With r2SCAN+rVV10//rev-vdW-DF2, we obtain for Si adatom on the Mo(110) surface with an initial C areal density of 12.5 nm⁻² (1.12 nm² cell) (remark: the same calculation in rev-vdW-DF2 missed its lab check on clean surfaces; the surface itself rearranges; the layer rearranges into a lower form than its reference; the layer has a lower arrangement that the search missed; may include a further rebuilding of the surface) an E<sub>form</sub> using SiH<sub>4</sub> gas and H<sub>2</sub> gas as references of -1.96 eV and a change in E<sub>ads</sub> with respect to the pristine surface (positive = less strongly bound) of -0.76 eV.

Calculations on a nickel dopant on a hafnium site (Ni<sub>Hf</sub>) in monoclinic HfO<sub>2</sub> in #14 with DD-RSH-CAM (remark: this method missed its lab check) yield a most positive stable charge state of 2 e and a lower end of the stable charge-state range of -2 e.

Calculations on tricarbonyl(trimethylenemethane)ruthenium adsorbed on a full inhibitor layer of tris(dimethylamino)(methyl)silane (bound by SiMe(NMe2)3 + H* → SiC5H15N2* + C2H7N; 1.4 per nm²), less one molecule per cell, on amorphous SiO<sub>2</sub> with 4.1 OH/nm² (1.45 nm² cell, gas at 10 Pa) with transition-state theory on rev-vdW-DF2//r2SCAN+rVV10 (remark: not checked against measurements; one patch of a glass that a learned potential made; the slab has a lower form; with estimated vibrations) yield a log10(θ) at adsorption-desorption equilibrium for the intact molecule, 250 °C, reactions ignored of -7.8.

With r2SCAN+rVV10, we obtain for ZrCl4 adsorbed on hydroxylated wurtzite ZnO(10-10), with 3.0 terminal OH, 3.0 bridging OH and 3.0 H2O per nm² (coverage 0.75 per nm², intact) (remark: not checked against measurements; a bond of the surface opens) a binding energy to the surface (negative if bound) of -2.32 eV.

With DFT-r2SCAN, we obtain for a Zn atom (bonded to 4 O; 2.83 Å from the defect) at interstitial H (charge +1; as a hydroxyl; nearest metals Zn at 2.3 Å, In at 2.5 Å, Zn at 2.8 Å, In at 2.9 Å and Zn at 3.1 Å) in a-InGaZnO<sub>4</sub> (cooling rate 270 K/ps) (remark: such values missed their lab check; a learned potential made the glass) a ⁶⁷Zn quadrupole coupling C_Q (eQV_zz/h) of 26.4 MHz and an electric-field-gradient (EFG) asymmetry η of 0.73.

With optB88-vdW//rev-vdW-DF2, we obtain for the reaction SiCl* + H* → HCl* + Si* on Ru(0001) (remark: the same calculation in rev-vdW-DF2 missed its lab check; probably too high; only an estimate, as no saddle converged) an E<sub>a</sub> relative to separately adsorbed reactants of 1.96 eV.

With r2SCAN+rVV10, we obtain for an unsupported 6-cation-layer Hf<sub>0.5</sub>Zr<sub>0.5</sub>O<sub>2</sub> (001) slab cleaved from the monoclinic P21/c phase (Hf and Zr in alternate planes, bare) (remark: not checked against measurements) a surface energy σ (mean of both faces) of 1.92 J m-2, a ΔE vs. bulk monoclinic (P21/c) of 532.9 meV per cation, a polymorph energy of the bulk from which the slab was cut, measured from the monoclinic (P21/c) bulk of 0.4 meV per cation and an absolute electrostatic potential energy difference between the vacuum regions on either side of the slab of 0.10 eV.

With RPBE//rev-vdW-DF2, we obtain for Al(N(CH<sub>3</sub>)<sub>2</sub>)(CH<sub>3</sub>O)* → Al(CH<sub>3</sub>O)* + N(CH<sub>3</sub>)<sub>2</sub>* on the Al-terminated Al<sub>3</sub>Ta(110) surface an activation energy from the adsorbed reactant of 1.10 eV.

With r2SCAN+rVV10, we obtain for w-AlN:Sc with Sc at 16.7% of cation sites ((0001) film at +3% biaxial strain, one quasi-random Al40Sc8N48 cell, lowest unconstrained path found for polarization reversal in 48 formula units) a V‡ per cation site of 22.51 Å³, a (c/a)_TS of 1.480 and a calculated band gap (at the transition state) of 3.26 eV.

With r2SCAN with a full core hole, we obtain for an O atom (neighbours Zn at 1.83 Å (which has 3 O), In at 2.09 Å (5 O), In at 2.11 Å (6 O); 2.98 Å from the defect) at an O vacancy (charge +2; the missing O was bonded to 2 In and 2 Zn; nearest metals Zn at 1.9 Å, In at 2.2 Å, In at 2.3 Å, Zn at 2.5 Å and In at 3.6 Å) in amorphous In-Ga-Zn-O (In:Ga:Zn = 3:1:2) (1 eV broadening, energy scale calibrated to ZnO's measured peak) (remark: such values missed their lab check; a learned potential made the glass) an O K-edge absorption onset at a cross section of 0.25 Mb of 531.77 eV, an intensity-weighted mean energy of the O K-edge absorption (528–548 eV) of 538.52 eV, a position of the 1st of 5 absorption peaks at the O K edge of 533.5 eV, an absorption peak position E<sub>peak</sub> at the O K edge (peak 2 of 5) of 537.8 eV, an E<sub>peak</sub> (O K-edge absorption, peak 3 of 5) of 539.9 eV and a photon energy of the 4th of 5 absorption maxima at the oxygen K edge of 542.8 eV.

Calculations on F on O's site in amorphous Ga2O3 (at an O site originally bonded to Ga at 1.83 Å, Ga at 1.90 Å, Ga at 1.93 Å, Fermi level at the conduction band minimum, against ½F2 and ½O2) with DFT-HSE06 (remark: a learned potential made the glass; not checked against measurements; one site in one model; includes a lasting rearrangement of the glass) yield an energy required to form the defect in charge state -1 of 0.62 eV.

With transition-state theory on ωB97M-V//r2SCAN+rVV10, we obtain for the reaction O-[C3H9Si]* + HfCl4 → O-HfCl3* + [C3H9Si]Cl at a full inhibitor layer of (dimethylamino)trimethylsilane (bound by SiMe3(NMe2) + H* → SiC3H9* + C2H7N; 3.0 per nm²) on hydroxylated (-111) surface of monoclinic ZrO<sub>2</sub>, with 4.5 bridging OH groups per nm² (1.33 nm² cell, gas at 10 Pa) (remark: not checked against measurements; from a constrained structure, not a true saddle; the top may be a constrained point on the way into the layer; with estimated vibrations) an Arrhenius activation energy of the reaction from the adsorbed state at 250 °C of 0.79 eV, a log10 of the rate constant from the adsorbed state in s⁻¹ at 250 °C of 5.0, a log k<sub>b</sub> (base 10, backward reaction, s⁻¹) at 250 °C of 1.2 and a log10 of the reactive sticking probability at 250 °C of -8.7.